{"formula": "amorphous InGaZnO4", "case": "P on O's site, mean over sites, Fermi level at the valence band's top, against black P and O2 molecules", "xc": "r²SCAN", "remark": "the same calculation in HSE06 failed its lab check; a learned potential made the glass", "formation energy (charge +1) [eV]": 3.05, "formation energy (charge 0) [eV]": 5.30, "formation energy (charge -1) [eV]": 6.42}